DFT (r2SCAN) gives melt-quenched amorphous Mg28N19Ti30Zr23 (remark: a learned potential made the glass; some cells are partly ordered; this method failed its lab check) a total thermal conductivity at 300 K of 3.82 W/(m K), an electronic thermal conductivity at 300 K of 3.26 W/(m K) and a vibrational thermal conductivity at 300 K of 0.56 W/(m K).
DFT (r2SCAN) predicts that a-Si6Ta34Zr60 (remark: a learned potential made the glass; this method failed its lab check) has a total thermal conductivity at 300 K of 5.36 W/(m K), an electronic thermal conductivity at 300 K of 4.86 W/(m K) and a vibrational thermal conductivity at 300 K of 0.50 W/(m K).
DFT (r2SCAN) gives a-Ni25Ta38Ti37 (remark: a learned potential made the glass; this method failed its lab check) a total thermal conductivity at 300 K of 4.99 W/(m K), an electronic thermal conductivity at 300 K of 4.48 W/(m K) and a vibrational thermal conductivity at 300 K of 0.51 W/(m K).
DFT (r2SCAN) predicts that amorphous W60Zr24B16 (remark: a learned potential made the glass; this method failed its lab check) has a total thermal conductivity at 300 K of 4.92 W/(m K), an electronic thermal conductivity at 300 K of 4.41 W/(m K) and a vibrational thermal conductivity at 300 K of 0.50 W/(m K).